Calculated properties

formula; space group; case; theory; n at 589 nm including e–h interaction
KInS2; R3m, #160; cell parameters taken from TlInS2; HSE06+BSE; 2.582